GGA-PBEsol predicts that ordered Hf0.5Ti0.5Nb2 in Amm2, orthorhombic (1:1 superlattice) has a formation energy of 0.06 eV per atom.
HSE predicts that CrHfN2 in I41/amd (remark: doubtful: it includes the strain energy of another functional's geometry) has a formation energy of -1.22 eV per atom.
HSE predicts that BaSrFe2Co2P4 in C222 (2 + 2 superlattice) has a formation energy of -0.52 eV per atom.
In the lab, CuAl2 (θ, I4/mcm) shows a formation enthalpy of -40.2 kJ/mol, or -0.139 eV/atom. BEEF-vdW gives fluorite-type CuAl2 in Fm-3m a formation energy of -0.14 eV per atom.
GGA-PBEsol predicts that Lu1 Y1 in P-3m1, trigonal (4:4 superlattice) has a formation energy of 0.01 eV per atom.
GGA-PBEsol gives Ag2 Al1 O4 Sc1 in P2/c, monoclinic (2:2 superlattice) a formation energy of -2.14 eV per atom.
LDA gives Ca3MgC in Pm-3m (remark: doubtful: it includes the strain energy of another functional's geometry) a formation energy of 0.12 eV per atom.
r²SCAN predicts that Cr1 Ni4 in I4/m, tetragonal (remark: doubtful: a missing or small moment may come from starting with too little spin, or none) has a formation energy of 0.10 eV per atom.
rSCAN gives Ag1 Sb1 in Pmma, orthorhombic (remark: doubtful: it includes the strain energy of another functional's geometry) a formation energy of 0.11 eV per atom.
HSE predicts that Cu6 In1 Ti1 in Pmm2, orthorhombic (1:1 superlattice) has a formation energy of 0.00 eV per atom.
LDA predicts that Co2 Fe1 Pd3 Pt2 in P4/nmm, tetragonal (2:2 superlattice) (remark: doubtful: it includes the strain energy of another functional's geometry) has a formation energy of 0.01 eV per atom.
rSCAN predicts that Li1 Nb1 Pb1 Ru1 in F-43m, cubic (remark: doubtful: it includes the strain energy of another functional's geometry) has a formation energy of -0.17 eV per atom.
BLYP+D3(BJ) gives cubic potassium trifluorozincate (remark: doubtful: it includes the strain energy of another functional's geometry) a formation energy of -2.80 eV per atom.
GGA-PBEsol predicts that Cu2 Mg1 Sr1 in P4/mmm, tetragonal has a formation energy of 0.05 eV per atom.
optB86b-vdW predicts that VPt4 in I4/m (remark: doubtful: it includes the strain energy of another functional's geometry) has a formation energy of -0.37 eV per atom.
GGA-PBEsol gives Ba2 Bi1 H2 Mg2 Sb1 in P4mm, tetragonal (1:1 superlattice) a formation energy of -0.71 eV per atom.
r²SCAN predicts that ordered TiTaGe0.5Si0.5 in P4mm, tetragonal has a formation energy of -0.53 eV per atom.
rVV10 predicts that YLuH2ClI3 in P3m1 (1 + 1 superlattice) has a formation energy of -1.53 eV per atom.
r²SCAN predicts that Bi1 Sb1 Ta2 Zr4 in P4/mmm, tetragonal (1:1 superlattice) has a formation energy of -0.28 eV per atom.
r²SCAN gives Al1 Mg2 Ni1 in P63/mmc, hexagonal a formation energy of -0.22 eV per atom.
PET-OMAD-S (machine-learned potential) predicts that Pd3 Pt3 Ti2 in R-3m, rhombohedral (1:1 superlattice) has a formation energy of -0.80 eV per atom.
MACE-MPA-0 (machine-learned potential) predicts that Al1 Cu2 Sc4 Zn1 in R-3m, rhombohedral has a formation energy of -0.33 eV per atom.
revTPSS predicts that Hg2 Mg1 S1 Se4 Te1 Zn3 in Cm, monoclinic (1:1 superlattice) (remark: doubtful: it includes the strain energy of another functional's geometry) has a formation energy of -0.51 eV per atom.
GGA-PBEsol gives Co2 Fe1 Mn2 Ni2 Pt1 in Amm2, orthorhombic (1:1 superlattice) a formation energy of 0.03 eV per atom.